Computed values

Q: What does ωB97M-V//PBE0-D3(BJ) give for the gas-phase reaction TaCl5(PH3) → TaCl5 + PH3 (remark: not checked against measurements)?
A: The bond dissociation enthalpy at 298 K is 59.6 kJ/mol, the Gibbs energy of reaction at 298 K and 1 bar is 16 kJ/mol, the Gibbs energy of reaction at 500 K and 1 bar is -14 kJ/mol and the Gibbs energy of reaction at 700 K and 1 bar is -44 kJ/mol.

Task: estimate the DD-PBE0 on HSE06 geometries result for a pair made of Al replacing Ti and a missing O atom (AlTi–VO) in anatase TiO2 (charge +2, spin 1/2, about C1 symmetry) (remark: the defect's images may have set the spin's place).
Answer: net spin on all the Al atoms 0.00 electrons, net spin on all the O atoms 1.07 electrons and net spin on all the Ti atoms -0.07 electrons

Q: What does ωB97M-V//r2SCAN+rVV10 give for the reaction Ba* + F* + CH4(g) → Ba(CH3)* + HF(g) at a top Ba atom (originally bonded to 7 F) on BaF2(111) (1.48 nm² cell) (remark: not checked against measurements)?
A: The reaction energy of the ligand's uptake is 3.10 eV.

Q: What does DFT-PBEsol give for O located at the Σ7 (321)[-111] symmetrical tilt grain boundary in body-centred cubic W (one solute atom per 0.94 nm²) (remark: only its sign in r2SCAN was checked against measurements)?
A: The Rice-Wang change in the work of separation per solute atom (negative if embrittling) (solute at its most stable site on either fracture surface) is -2.31 eV.

Q: What does PBEsol at r2SCAN's lattice give for C replacing O (CO) in monoclinic ZrO2 (charge +3, at a 3-fold site of O, C1 symmetry, local vibrational mode: the highest of 2) (remark: its lab check passed, but had no case like this)?
A: The harmonic wavenumber is 1030 cm-1.

Q: What does DFT (r2SCAN) give for an O atom (bonded to 2 In and 1 Zn; 2.86 Å from the defect) at interstitial H (charge +1; as a hydroxyl; nearest metals Ga at 2.4 Å, In at 2.6 Å, Ga at 2.8 Å, Ga at 2.9 Å and Zn at 3.0 Å) in InGaZnO4 in the amorphous state (remark: not checked against measurements; a learned potential made the glass; includes a lasting rearrangement of the glass; without the cell's charged background, about 0.2 eV higher per unit of positive charge; with the core hole its sign may differ)?
A: The initial-state O 1s binding-energy shift (relative to its element's mean in the defect-free film) is -0.42 eV and the initial-state O 1s binding-energy shift (relative to the same atom without the defect) is 0.13 eV.

Q: What does PBEsol (partly with r2SCAN force constants) + T-matrix and Boltzmann transport give for Y on Ga's site in wurtzite GaN (space group P63mc) (neutral, 1e20 defects/cm³) (remark: the same calculation in r2SCAN missed its lab check; from a small supercell, whose images affect the defect strongly)?
A: The mean phonon-defect scattering rate from the mass change alone (1 THz) is 0.0038 ns⁻¹, the mean phonon-defect scattering rate from the mass change alone (1.5 THz) is 0.021 ns⁻¹, the mean phonon-defect scattering rate from the mass change alone (2 THz) is 0.073 ns⁻¹, the mean phonon-defect scattering rate from the mass change alone (3 THz) is 0.56 ns⁻¹, the mean phonon-defect scattering rate from the mass change alone (4 THz) is 4.6 ns⁻¹ and the mean phonon-defect scattering rate from the mass change alone (6 THz) is 6.4 ns⁻¹.

Q: What does hybrid DFT (HSE06) give for Fe on Ge's site in diamond-cubic Ge (space group Fd-3m) (net spin 5 μB at charge -1 and 4 μB at charge -2) (remark: such values missed their lab check)?
A: The relaxation energy (charge -1, from the geometry of charge -2) is 0.04 eV, the Huang Rhys factor (charge -1, from the geometry of charge -2) is 1.9, the effective phonon energy (charge -1, along the -1/-2 configuration coordinate) is 19 meV, the relaxation energy (charge -2, from the geometry of charge -1) is 0.04 eV, the Huang Rhys factor (charge -2, from the geometry of charge -1) is 1.9 and the effective phonon energy (charge -2, along the -1/-2 configuration coordinate) is 19 meV.